Computed values

Mg2Co3Ga [P63/mmc], (10-10) surface, 4.2 Å film by DFT (PBEsol) → magnetic moment 0.6 μB per atom
VSnS4 [No. 13], free-standing 2D crystal, 2 ML by rVV10 → magnetic moment 0.2 μB per atom
VAl5 [No. 182] by DFT (PBEsol) → magnetic moment 0.1 μB per atom
MnNi3 [No. 139], (100) face, 3.5 Å slab by DFT (PBEsol) → magnetic moment 1.5 μB per atom
Hf2CrN3 [No. 71], (001) face, 18.4 Å slab by HSE06 hybrid DFT → magnetic moment 0.5 μB per atom
Cr3Fe2Ir4 [No. 71] by mBEEF (remark: not the ground state) → magnetic moment 1.3 μB per atom
Mn6FeCo5 [No. 71], (001) face, 5.9 Å slab by HISS → magnetic moment 2.9 μB per atom
L21 TaCo2Al, (110) face, 6.2 Å slab by DFT (PBEsol) → magnetic moment 0.0 μB per atom
V2MnBr6 [C2/m] by PBEsol+SOC (remark: not the ground state) → magnetic moment 1.2 μB per atom
Ti3Co3RuAl [No. 20] by DFT (PBEsol) → magnetic moment 0.2 μB per atom
fcc Ni by r2SCAN meta-GGA → magnetic moment 0.7 μB per atom; vs measured: saturation moment per atom = 0.604 μB (fcc)
NbVW2O10 [No. 5] by DFT (PBEsol) → magnetic moment 0.1 μB per atom
V2OH2F2 [C2/c] by HISS → magnetic moment 0.6 μB per atom
HfMoO4 [No. 65] by r2SCAN meta-GGA → magnetic moment 0.3 μB per atom
EuH2 [No. 62] by mBEEF → magnetic moment 2.3 μB per atom
UNCl [No. 129], (100) face, 11.4 Å slab by r2SCAN meta-GGA → magnetic moment 0.7 μB per atom